DFT results

Mg2B3 [C2/m] / r²SCAN (remark: doubtful: the cell's symmetry or starting geometry may have kept it from a lower structure) / formation energy from the elements 0.6 eV per atom